Calculated properties

Task: estimate the vdW-DF-C09 result for Ni2CN in P4/mmm, tetragonal.
Answer: elastic tensor component C13 228.5 GPa, elastic tensor component C33 369.4 GPa, elastic tensor component C44 66.13 GPa, Poisson's ratio (Hill) 0.379, longitudinal sound speed in the polycrystalline material 7.413 km s⁻¹ and polycrystalline transverse sound velocity 3.271 km s⁻¹